{"compound": "cubic cobalt phosphoselenide", "space_group": "No. 198", "method": "optPBE-vdW", "volume [Å³ per atom]": 15.0}
{"compound": "trigonal AlPSiS", "space_group": "No. 156", "method": "optB88-vdW", "calculated band gap [eV]": 1.09}
{"compound": "rhombohedral hafnium disulphide", "space_group": "No. 166", "method": "r2SCAN+D3(BJ)", "energy relative to the octahedral (1T) structure [meV/atom]": 6.82}
{"compound": "rhombohedral BaSrPdAl", "space_group": "No. 160", "method": "PBEsol", "volume [Å³ per atom]": 34.9}
{"compound": "trigonal TiPdTe4", "space_group": "No. 164", "method": "PBEsol", "remark": "doubtful: the average over energy may be far from the value at the Fermi level itself, and can even change the other way", "density of states within about 0.2 eV of the Fermi level [states/eV per atom]": 0.549}
{"compound": "tetragonal YZrAl", "space_group": "No. 129", "method": "MACE-MPA-0 (machine-learned potential)", "lowest optical phonon at the zone centre (negative if imaginary) [cm⁻¹]": 73.29}
{"compound": "trigonal CoCu2In2", "space_group": "No. 156", "method": "PBEsol", "remark": "without LO-TO splitting", "top optical phonon [cm⁻¹]": 224}
{"compound": "orthorhombic BaAu2Si", "space_group": "No. 59", "method": "optB88-vdW", "energy of formation [eV per atom]": -0.48}
{"compound": "tetragonal W2CuPt", "space_group": "No. 123", "method": "r2SCAN", "resistivity at 300 K [μΩ cm]": 22.6}
{"compound": "rhombohedral Sc2In2AlN5", "space_group": "No. 166", "system": "4.5 GPa", "method": "PET-OMat-S+D3(BJ) (machine-learned potential)", "mean lattice thermal conductivity at 300 K [W/(m K)]": 10.99, "lattice thermal conductivity across the c axis at 300 K [W/(m K)]": 11.91, "lattice thermal conductivity along the c axis at 300 K [W/(m K)]": 9.145, "mean lattice thermal conductivity at 300 K with a single isotope of each element [W/(m K)]": 11.00}
{"compound": "CaNi2Si", "space_group": "R-3m", "method": "PET-OMat-S (machine-learned potential)", "energy of formation [eV per atom]": -0.53}
{"compound": "tetragonal AgCoPd2As2", "space_group": "No. 115", "system": "in the RhCoPd2As2 lattice", "method": "TM", "density of states within about 0.2 eV of the Fermi level [states/eV per atom]": 0.620, "spin polarisation near the Fermi level [%]": 13.98, "largest spin moment on one atom [μB]": 0.957}
{"compound": "hexagonal CsCdSb", "space_group": "No. 194", "method": "HSE06", "calculated smallest direct gap [eV]": 0.633}
{"compound": "tetragonal MoIrNiZn", "space_group": "No. 119", "system": "in the TaIrNiZn lattice", "method": "LAK", "net moment [μB per atom]": 0.24}
{"compound": "hexagonal BaGaSi", "space_group": "No. 187", "method": "PBEsol", "density of states within about 0.4 eV of the Fermi level [states/eV per atom]": 0.495, "highest zone-centre vibration of the computed cell [cm⁻¹]": 351.7}
{"compound": "Ag2SnCdCl6", "space_group": "R3", "method": "HSE06", "calculated smallest direct gap [eV]": 3.901}
{"compound": "tetragonal MgPt2Al", "space_group": "No. 123", "method": "HISS", "elastic Debye temperature [K]": 347.0}
{"compound": "Rh4S3OCl4", "space_group": "P3m1", "method": "rVV10", "density [g/cm³]": 4.918, "mean distance to the nearest neighbour [Å]": 2.302, "lattice constant a [Å]": 6.763, "lattice constant c [Å]": 5.674, "mean distance from the Rh site to its first shell of neighbours [Å]": 2.371}
{"compound": "tetragonal CaCu2GaSi", "space_group": "No. 107", "system": "in the CaRh2GaSi lattice", "method": "r2SCAN", "density of states within about 0.2 eV of the Fermi level [states/eV per atom]": 0.398, "Drude plasma energy (mean over directions) [eV]": 6.104, "Drude plasma energy (in the basal plane) [eV]": 5.637, "Drude plasma energy (along c) [eV]": 6.942, "resistivity times mean free path, ρλ (mean over directions) [10⁻¹⁶ Ω m²]": 10.96, "resistivity times mean free path, ρλ (in the basal plane) [10⁻¹⁶ Ω m²]": 11.63}
{"compound": "CaCu2SiP", "space_group": "I4mm", "method": "HSE06", "elastic constant C33 [GPa]": 198.1, "elastic constant C44 [GPa]": 78.33, "Poisson's ratio (Hill average)": 0.209, "longitudinal speed of sound in a polycrystal [km/s]": 6.219, "transverse speed of sound in a polycrystal [km/s]": 3.770, "elastic Debye temperature [K]": 492.8}
{"compound": "trigonal BeZn2Te3", "space_group": "No. 156", "system": "0.5 GPa", "method": "HSEsol", "lowest optical phonon at the zone centre (negative if imaginary) [cm⁻¹]": 41.15}
{"compound": "rhombohedral zirconium difluoride", "space_group": "No. 160", "method": "HSE06+D3", "highest zone-centre vibration of the computed cell [cm⁻¹]": 472.1}
{"compound": "monoclinic tantalum(V) oxide", "space_group": "No. 12", "system": "(100)-plane biaxial strain: +2%, cell clamped out of plane", "method": "r2SCAN", "mean distance to the nearest neighbour [Å]": 1.878, "shortest distance from Ta to its first shell of neighbours [Å]": 1.845, "longest distance from Ta to its first shell of neighbours [Å]": 2.092}
{"compound": "cubic NiAlGe", "space_group": "No. 216", "system": "uniaxial strain ∥ [110]: +2.4%, transverse dimensions constant", "method": "PBEsol", "density of states within about 0.2 eV of the Fermi level [states/eV per atom]": 0.349, "mean Fermi velocity [10⁵ m/s]": 8.664, "energy relative to the unstrained cell [meV/atom]": 5.383, "uniaxial stress, positive in tension [GPa]": 4.821}